Simulation summary

Task: estimate the HSE06 result for lithium substituting for aluminum in zinc-blende AlP.
Answer: shortest Li–P bond length, q = +1 2.54 Å, lithium displacement from the lattice site in the +1 charge state 0.09 Å, shortest Li–P bond length, q = 0 2.40 Å, lithium displacement from the lattice site in the 0 charge state 0.06 Å, shortest Li–P bond length, q = -1 2.36 Å and lithium displacement from the lattice site in the -1 charge state 0.04 Å